First-principles data

Crystal & System & Method & Remark & Increase in resistance-area product over the clean boundary [fΩ m²] & Area-specific resistance [fΩ m²] & Average reflection probability R [%] & Landauer conductance per unit area [×10¹⁵ S/m²] \\
\hline
Si at the Σ3 (112)[1-10] symmetric tilt grain boundary (coherent twin) in bcc W & substituting for W, 2.71 solute atoms per nm² & r²SCAN + Landauer transport & this method missed its lab check on pure metals' clean boundaries; may not be converged & 0.509 & 1.50 & 55.7 & 0.3705 \\
Ti at the Σ19 (331)[1-10] symmetric tilt grain boundary in fcc Cu & substituting for Cu, 0.9 solute atoms per nm² & r²SCAN + Landauer transport & this method missed its lab check on pure metals' clean boundaries; may not be converged & 0.136 & 0.391 & 31.1 & 0.7963 \\
N solute at the fcc Ir Σ7 (321)[-111] STGB & interstitial solute, 1.21×10¹⁴ atoms/cm² & PBEsol + Landauer transport & the same calculation in r2SCAN missed its lab check on pure metals' clean boundaries; may not be converged & -0.026 & 0.698 & 58.5 & 0.8384 \\